Calculated properties

the reaction C6H6* + O* → cyclo[CCHCHCHCHCH]* + OH* on Ru(10-11) by rev-vdW-DF2 (remark: this method missed its lab check) -> transition-state energy relative to the separately adsorbed reactants 1.51 eV
CH2CHO* + O* → CH2CO* + OH* step on the (111) surface of Ir by RPBE//rev-vdW-DF2 (remark: a lower path, on which other bonds change too, may exist) -> transition-state energy relative to the separately adsorbed reactants 1.40 eV
the reaction MoI4* + SiH3* → MoI3* + SiH3I* on Si-terminated Mo3Si(110) by rev-vdW-DF2 (remark: this method missed its lab check; a lower minimum lies just before the saddle; only an estimate, as no saddle converged) -> transition-state energy relative to the separately adsorbed reactants 1.09 eV
CH2CH2I* + O* → CH2ICH* + OH* step on the (110) surface of Mo by optB88-vdW//rev-vdW-DF2 (remark: the same calculation in rev-vdW-DF2 missed its lab check; only an estimate, as no saddle converged; a reactant or product has no intact minimum) -> transition-state energy relative to the separately adsorbed reactants 0.58 eV
conversion of surface-bound cyclo[CH(O)CH2CH2CHCHCH] to cyclo[CH(O)CH2CHCHCHCH] by O adatoms, with OH* as co-product, on Rh(111) by optB88-vdW//rev-vdW-DF2 (remark: the same calculation in rev-vdW-DF2 missed its lab check) -> transition-state energy relative to the separately adsorbed reactants 1.32 eV
reaction MoCl5* + H* → MoCl4* + HCl* on Si-terminated Mo5Si3(110) by RPBE//rev-vdW-DF2 (remark: only an estimate, as no saddle converged; further bonds break past the saddle) -> transition-state energy relative to the separately adsorbed reactants 2.27 eV
CH3* + O* → CH2* + OH* step on the (110) surface of W by RPBE//rev-vdW-DF2 -> transition-state energy relative to the separately adsorbed reactants 1.45 eV
CH2* + O* → CH* + OH* step on the (111) surface of Ni by RPBE//rev-vdW-DF2 -> transition-state energy relative to the separately adsorbed reactants 1.20 eV